(CH3)3CNH2* dissociation to (CH3)3CNH* + H* on CH2CHCHCH2/Mo(110) with 1.8 CH2CHCHCH2 species/nm², surface cell area 1.12 nm² by optB88-vdW//rev-vdW-DF2 (remark: the same calculation in rev-vdW-DF2 missed its lab check on clean surfaces' barriers; the layer has a lower arrangement that the search missed) → ETS − EIS, with the adsorbed reactant as initial state 0.69 eV, ΔETS relative to the clean surface (gas-phase reference for both) 0.10 eV
conversion of surface-bound SiH(CH3)3 to surface-bound Si(CH3)3 and one H adatom on Ir(111) with acac preadsorbed at an areal density of 3.1 nm⁻², 1.61 nm² cell, acac: acetylacetonate by RPBE//rev-vdW-DF2 (remark: the layer has a lower arrangement that the search missed; the barrier may be too high, as the path starts above the reactants' lowest state; the layer rearranges into a higher form than its reference, and a lower one may exist; the search may have missed a lower arrangement of the layer; the reactant is unbound in this method, so this means little) → ETS − EIS, with the adsorbed reactant as initial state 3.13 eV